{"compound": "KTlTe₂", "space_group": "I4/mcm", "method": "r2SCAN+D3(BJ)", "remark": "doubtful: the gap is so narrow that the bands may be inverted", "hole effective mass (harmonic mean over directions) [m_0]": 0.608}
{"compound": "B₆P₂AsSb₃", "space_group": "P3m1", "method": "r2SCAN+D3(BJ)", "hole effective mass (harmonic mean over directions) [m_0]": 0.261}
{"compound": "In2Al5P4As3", "space_group": "R3m", "method": "LDA", "hole effective mass (harmonic mean over directions) [m_0]": 0.240}
{"compound": "MgAg₂SnS₄", "space_group": "I4̄2m", "method": "vdW-DF3-opt1", "hole effective mass (harmonic mean over directions) [m_0]": 0.255}
{"compound": "MgCd₂Zn₃Te₆", "space_group": "P3m1", "method": "r2SCAN+D3(BJ)-ATM", "hole effective mass (harmonic mean over directions) [m_0]": 0.337}
{"compound": "B4AsP3", "space_group": "Cm", "method": "r2SCAN+D3(BJ)", "hole effective mass (harmonic mean over directions) [m_0]": 0.332}
{"compound": "Sr₂GaNbO₆", "space_group": "I4/m", "method": "r²SCAN", "remark": "doubtful", "hole effective mass (harmonic mean over directions) [m_0]": 1.445}
{"compound": "KNaCdS2", "space_group": "I-4m2", "method": "WC", "hole effective mass (harmonic mean over directions) [m_0]": 0.718}
{"compound": "Sb₄Se₄BrCl₃", "space_group": "Cm", "method": "rVV10", "hole effective mass (harmonic mean over directions) [m_0]": 0.697, "arithmetic mean of the Voigt and Reuss shear moduli [GPa]": 13.87, "Young's modulus (Voigt–Reuss–Hill average) [GPa]": 35.64, "highest Γ-point phonon frequency of the simulation cell [cm^-1]": 220.4, "mixing enthalpy with respect to P63mc SbSeCl and P63mc SbSeBr [meV per atom]": 1.052, "VRH Poisson's ratio": 0.285}
{"compound": "Al₄NP₃", "space_group": "Cm", "method": "r2SCAN+SOC", "hole effective mass (harmonic mean over directions) [m_0]": 0.388}
{"compound": "ordered In₀.₂Al₀.₈Sb", "space_group": "R3m", "method": "MS0", "hole effective mass (harmonic mean over directions) [m_0]": 0.191}
{"compound": "Ga₂InAsS₃", "space_group": "Cm", "method": "LDA", "remark": "doubtful", "hole effective mass (harmonic mean over directions) [m_0]": 0.625}
{"compound": "Be4CdSSe4", "space_group": "Imm2", "method": "r2SCAN+D3(BJ)", "hole effective mass (harmonic mean over directions) [m_0]": 0.438}
{"compound": "KRbI₂O₆", "space_group": "Pm", "method": "r²SCAN", "hole effective mass (harmonic mean over directions) [m_0]": 0.665, "highest Γ-point phonon frequency of the simulation cell [cm^-1]": 800.0}
{"compound": "SrAl₂Te₄", "space_group": "Cccm", "method": "r²SCAN", "remark": "doubtful", "hole effective mass (harmonic mean over directions) [m_0]": 0.551}
{"compound": "MgPb₄Te₄Se", "space_group": "C2/m", "method": "LDA", "hole effective mass (harmonic mean over directions) [m_0]": 0.121}